DFT results

According to PBEsol, wurtzite cadmium telluride (-0.75% isotropic strain within the (11-20) plane) has a strain energy of 0.754 meV per atom and a mean in-plane stress (negative in compression) of -0.454 GPa.
At the r2SCAN level, Y2LuAlO6 (#148) (-1% isotropic strain within the (10-10) plane) shows a V/N of 11.9 Å3/atom.
According to SOGGA, CsKPdGe2 (#187) ((10-10) biaxial strain, ε∥ = +2%, ε⊥ = 0) has a lowest optical phonon frequency at Γ (imaginary shown as negative) of 24.87 cm^-1.
According to PET-OMAD-S (machine-learned potential), ordered BeZnS1.25Se0.75 (#160) has an E_f of -0.83 eV per atom.
According to BEEF-vdW, L12 VPt3 (remark: without LO-TO splitting) has a top zone-centre optical mode of 171 cm^-1.
According to MS1, Si3C (C2/m) has an average DOS within approximately ±0.2 eV of the Fermi level of 0.217 states/eV per atom.
At the MACE-MPA-0 (machine-learned potential) level, LaCuAl2Ga (#107) shows a lowest optical phonon frequency at Γ (imaginary shown as negative) of 99.26 cm^-1.
According to vdW-DF3-opt1, Y2CSe (#166) has a V/N of 19.6 Å3/atom.
According to EAM (force field), Ti3Co6Ni2Pt (C2/m) has a modulus of rigidity (Hill average) of 54.09 GPa, a VRH-averaged elastic modulus E of 145.6 GPa, a highest Gamma-point phonon wavenumber of the calculated cell of 327.1 cm^-1, a mixing enthalpy with respect to P4/mmm TiCo2Pt and P4/mmm TiCo2Ni of -0.273 meV per atom, a Poisson's ratio (Hill) of 0.346 and an aggregate compressional wave velocity VP of 5.118 km/s.
At the r2SCAN level, GeSbAs2 (#8) shows a V/N of 24.2 Å3/atom.
According to r2SCAN, In2AlGaN3P (#8) has an average DOS within approximately ±0.2 eV of the Fermi level of 0.078 states/eV per atom.
According to HSE06, Zr8AgAuIn2 (#12) (+3% isotropic strain within the (001) plane) (remark: doubtful) has a strain energy of 6.314 meV per atom.
According to TPSS, rhombohedral nickel trifluoride (#167) has a magnetization M of 0.25 μ_B/atom.
At the PBEsol level, W3TiSi8 (#123) shows a bulk resistivity at room temperature of 19.4 micro-ohm cm.
According to PBEsol, KNa4CuO2Se (P4/mmm) has a compression modulus of 35 GPa.
At the HSE06+D3 level, IBr3 (#2) (at 2 gigapascals) shows a V/N of 31.6 Å3/atom.